Calculated properties

## Ag$_3$TaSSe$_3$ [R3m]
r²SCAN results
lowest optical phonon at the zone centre (negative if imaginary): 35.86 cm⁻¹
mean lattice thermal conductivity at 300 K: 1.915 W/(m K)
lattice thermal conductivity across the c axis at 300 K: 1.766 W/(m K)
lattice thermal conductivity along the c axis at 300 K: 2.214 W/(m K)
mean lattice thermal conductivity at 300 K with a single isotope of each element: 1.923 W/(m K)